Computed values

r2SCAN predicts that ZrPd2Au [I4/mmm, tetragonal] (under an applied pressure of 20 GPa) has a mean atomic volume of 15.3 Å³/atom. PBEsol gives In2GaAlAs3P [Cm, monoclinic] (-2% equibiaxial strain in (001)) a mean atomic volume of 24.1 Å³/atom.